Au2AgZn in #123, pressurized to 6 GPa
functional: PET-MAD-S 1.6 (machine-learned potential)
volume per atom: 15.9 Å^3/atom

In3Al2P4Sb in #160
functional: DFT-r2SCAN
volume per atom: 25.2 Å^3/atom